Benchmark for AuMn (Pm-3m)

Lattice constant a. Calculations give 3.091 Å with LDA and 3.137 Å with PBEsol. Experiment gives 3.255 Å (β, CsCl type).